Computed values

## Ti_4 cluster on 1L-WSe₂, without surface reaction
rev-vdW-DF2 results
remark: the same calculation in r2SCAN+rVV10 missed its lab check
energy of the heaped or upright form less the flat-lying form: -0.68 eV

## bare Rh(111) slab, N atom (bonded to 2 C and Zr, and to Rh of the surface; one of 3 alike) of intact adsorbed Zr(NMe2)4, adsorption density 1.01 nm⁻²
r2SCAN+rVV10 results
bond length N-C: 1.46 Å
bond length N-Zr: 2.16 Å
bond length N-Rh (to the surface): 2.16 Å
height above the adsorbate-free surface's top heavy atom: 2.3 Å

## gas-phase dissociation GaMe2(CF3) → GaMe2 + CF3
CCSD(T)//ωB97X-D3(BJ) results
remark: not checked against measurements
bond dissociation energy at 0 K: 3.36 eV

## the gas-phase reaction ZrCl3(NiPr2) → ZrCl3(NHiPr) + propene
transition-state theory on r2SCAN-D4//PBE0-D3(BJ) results
remark: not checked against measurements
log10 of the high-pressure rate constant in s⁻¹ (200 °C): -13.5
log10 of the high-pressure rate constant in s⁻¹ (300 °C): -8.7
log10 of the high-pressure rate constant in s⁻¹ (400 °C): -5.2

## amorphous oxide with a metal composition of In:Ga:Zn = 3:1:2, O atom (bonded to 1 In, 1 Ga and 1 Zn; 3.43 Å from the defect) at an O vacancy holding one H (charge -1; as H on metal; the missing O was bonded to 3 In; nearest metals In at 1.5 Å, In at 2.2 Å, Ga at 2.5 Å, In at 2.7 Å and In at 3.5 Å)
r2SCAN results
remark: such values missed their lab check; a learned potential made the glass; it may ionize in a larger cell; metals trap two of the electrons, and in HSE06 such forms are almost never as stable as charge +1; includes a lasting rearrangement of the glass
quadrupole coupling C_Q of ¹⁷O: 3.05 MHz
field-gradient asymmetry η: 0.73

## adsorbate-free W(110) surface, ordered monolayer of the phosphonic acid C8H19O3P (R-PO(OH)2 → RPO3* + H2, R = octyl), packing density 4.72 molecules/nm², 1 per supercell
BEEF-vdW on rev-vdW-DF2 geometries results
remark: this kind of calculation missed its lab check; such changes were mostly too negative
change in work function on coating: -1.59 eV

## gaseous HfCp2Me, name: bis(cyclopentadienyl)(methyl)hafnium
ωB97M-V//ωB97X-D3(BJ) results
Hf 5d share of the orbital emptied by vertical ionization: 69 %
Hf 6s share of the orbital emptied by vertical ionization: 14 %
C 2p share of the orbital emptied by vertical ionization: 12 %
share of the orbital emptied by vertical ionization that lies outside the free atoms' occupied shells: 4 %
root-mean-square radius of the orbital emptied by vertical ionization: 1.8 Å

## Bi-doped Si₃Ge (P-4m2, 1.5×10²¹ cm⁻³, 4.17% of Si sites substituted), ordered alloy, periodic array of neutral dopants, site beside 2 Si and 2 Ge, at the undoped r2SCAN lattice, site symmetry mm2, no spin-orbit coupling
HSE06 on r2SCAN geometries results
remark: this method missed its lab check; another form is close in energy, and other methods may prefer it; the sampled k-points may miss some valleys
Fermi level above the valence band edge: 1.302 eV
optical effective mass of the electrons: 0.448 m_e
unscreened plasma energy: 2.15 eV

## amorphous Ga-Zn oxide (Ga:Zn = 1:2), Zn atom (bonded to 4 O; 2.42 Å from the defect) at interstitial H (charge +1; as a hydroxyl; nearest metals Ga at 2.4 Å, Zn at 2.4 Å, Zn at 2.4 Å, Zn at 2.7 Å and Zn at 2.9 Å)
LAK on r2SCAN geometries results
remark: such values missed their lab check; a learned potential made the glass; includes a lasting rearrangement of the glass
quadrupole coupling C_Q of ⁶⁷Zn: -12.2 MHz

## Al(C₂H₅)F* → Al(C₂H₅)* + F* on Al/Co-terminated CoAl(110)
optB88-vdW//rev-vdW-DF2 results
remark: the same calculation in rev-vdW-DF2 missed its lab check
activation barrier from the adsorbed reactant: 0.63 eV

## bare Cu(111), O atom (bonded to C, and to Cu of the surface) of intact adsorbed acetone, coverage 1.14 per nm²
RPBE ΔSCF on r2SCAN+rVV10 geometries results
core-level O 1s binding energy (from the Fermi level, calibrated to one measured line): 531.72 eV

## monoclinic ZrO₂, interstitial O (Oᵢ), charge +1, spin 1/2, about C1 symmetry, nucleus: Zr with 8 O at 2.10 to 2.30 Å, 2.19 Å from the atom with the most spin
PBEsol on HSE06 geometries results
remark: this charge is never the stable one
net spin on the atom (in its Voronoi cell): -0.010 electrons

## polar orthorhombic HfO₂ with Ce substituting for 6.25% of the cations, ε_biax = +1%, (111) film, one Hf₃₀Ce₂O₆₄ SQS, monodomain, axes: 1 long, 3 along P (P = 0 in fluorite)
r2SCAN+rVV10 results
clamped-ion piezoelectric constant e33: 0.62 C/m²
internal-strain part of the piezoelectric constant e33: -2.01 C/m²
clamped-ion elastic constant C33: 434 GPa

## gas-phase reaction ZnCl(dmae) → ZnCl + dmae, dmae: 2-dimethylaminoethoxo
ωB97M-V//PBE0-D3(BJ) results
remark: not checked against measurements; unsure, as CCSD(T) disagrees
bond dissociation enthalpy at 298 K: 410.9 kJ/mol
Gibbs energy of reaction at 298 K and 1 bar: 357 kJ/mol
Gibbs energy of reaction at 500 K and 1 bar: 319 kJ/mol
Gibbs energy of reaction at 700 K and 1 bar: 281 kJ/mol

## hexagonal Si (P6₃/mmc), Si-site Zr substitution at the I3 (T2) fault lying in the (0001) plane, charge state 0
PBEsol on rescaled r2SCAN geometries (VASP) results
remark: not checked against measurements
segregation energy (on the site nearest the fault plane, negative if bound): 0.577 eV
segregation energy (on the lowest site near the fault, negative if bound): -0.022 eV

## cubic C (Fd-3m), substitutional Mo dopant (MoC)
r2SCAN results
distance from the Mo atom to its nearest neighbour, C (charge +2): 1.80 Å
displacement of the Mo atom from the lattice site (charge +2): 0.54 Å
distance from the Mo atom to its nearest neighbour, C (charge +1): 1.82 Å
displacement of the Mo atom from the lattice site (charge +1): 0.12 Å
distance from the Mo atom to its nearest neighbour, C (charge -1): 1.84 Å
displacement of the Mo atom from the lattice site (charge -1): 0.00 Å